cubic Laves phase LaAl2 (Fd-3m) | GGA-PBEsol | D(E) averaged from about 0.2 eV below to about 0.2 eV above E_F: 0.630 states/eV per atom